Calculated properties

HSEsol predicts that a (100)-oriented BeCd$_{3}$Te$_{4}$ surface (I-42m) (6.3 Å thin film) has a computed bandgap energy of 1.2 eV.

DFT-HSE06 predicts that a (11-20)-oriented Rh$_{2}$Au$_{3}$Zn$_{4}$ surface (P-3m1) (8.6 Å thin film) has a computed bandgap energy of 0.0 eV.

DFT-r2SCAN gives Ni$_{5}$Cu (P4/mmm) a computed bandgap energy of 0.0 eV.

DFT-HSE06 predicts that a (100)-oriented tetragonal Heusler MnRh$_{2}$Sb surface (4.1 Å thin film) has a computed bandgap energy of 0.0 eV.